Simulation summary

Crystal; Symmetry; Case; Functional; Remark; Calculated bandgap [eV]; expt.
L12 TiRh₃; -; (111) surface plane, 11.0 Å film; optB88-vdW; -; 0.0; bulk TiRh3 (Pm-3m): band gap = 0 eV (a metal, no gap)
CsPdBr₃; C2/m; (010) surface plane, 5.4 Å film; PBEsol; -; 1.6; -
stannite Cu₂CdSiTe₄; -; -; LDA; -; 0.4; -
Hf2ZrIrAu2Al3; Amm2; -; r²SCAN; -; 0.0; -
La₄GeSb; P2₁/m; (001) surface plane, 8.6 Å film; r²SCAN; -; 0.0; -
CaMgB₈; Pmn2₁; -; WC; doubtful: the gap is so narrow that the bands may be crossed or inverted; 0.0; -
BaMnP2Se8; P-3; (10-10) surface, 15.8 Å film; HISS; -; 0.4; -
La₄SeS₃O₄; Cm; -; HSE06@PBE; -; 2.0; -